[HSE06 on r²SCAN geometries] bulk GaP (F-43m) in which Zn substitutes for 6.25% of the Ga (N_Zn = 1.5×10²¹ cm⁻³), periodic array of neutral dopants, at the undoped r2SCAN lattice, no spin-orbit coupling (remark: not checked against measurements): depth of the Fermi level below the VBM (pristine host, same hole density, compensating jellium) = 0.346 eV
[HSE06 on r²SCAN geometries] bulk BAs (F-43m) in which C substitutes for 6.25% of the As (N_C = 2.3×10²¹ cm⁻³), periodic array of neutral dopants, at the undoped r2SCAN lattice, no spin-orbit coupling (remark: not checked against measurements): depth of the Fermi level below the VBM (pristine host, same hole density, compensating jellium) = 0.612 eV